Calculated properties

When a surface Rh atom (bonded to 9 Rh, and to C and Mo of the adsorbate; 0.2 Å above the adsorbate-free surface's top heavy atom; one of 4 alike) beside reacted Mo(CO)6 (split into C4MoO4 (on Rh) and 2 × CO (on Rh)) on clean Rh(111) (coverage 1.01 per nm²) is calculated with r2SCAN ΔSCF on r2SCAN+rVV10 geometries (remark: its lab check passed, but had no case like this; other products may be lower), the Rh 3d5/2 core-level binding energy (CLBE, Fermi-level reference, aligned to one measured peak) is 306.90 eV, the Rh 3d5/2 chemical shift referenced to the substrate's own Rh 3d5/2 line is -0.32 eV, the Rh 3d5/2 core-level shift excluding final-state screening, relative to the same line of the substrate is -0.44 eV and the final-state (screening) contribution to the Rh 3d5/2 binding energy shift from the substrate line is 0.12 eV.